| Formula | System | Method | Remark | Minimum F–N distance [Å] | Mean bond-vector change far from the dopant atoms [Å] |
|---|---|---|---|---|---|
| suspended 6-cation-layer-thick TiO2 membrane cut parallel to the (101) plane of anatase (I41/amd) | 2×1 cell, bare, doped with 1 N for O and 1 F for O per 39 Å² cell, dopants in the middle layers | r²SCAN+rVV10 | not checked against measurements | 3.77 | 0.01 |